First-principles data

Calculations on cubic K2PtCl6(111) on top of cubic Si(111) with r2SCAN+rVV10 yield a shortest film–substrate distance of 2.12 Å.
With r2SCAN+rVV10, we obtain for tetragonal Hf2Si(001) on top of cubic GeTe(100) a shortest film–substrate distance of 2.45 Å and a potential step due to the interface dipole of -0.0701 eV.